Simulation summary

Crystal  Symmetry  System  Method  Result
Mo2 V5  I4/mmm, No. 139  P = 2.5 GPa  DFT (r2SCAN)  volume per atom 13.7 Å^3/atom
Rb2 S2 Te1  Cmc2₁, No. 36  under biaxial strain of +1% in the (001) plane  PET-OMAD-S+D3(BJ) (machine-learned potential)  strain energy E_s 0.933 meV atom⁻¹; average in-plane stress (tensile positive) 0.510 GPa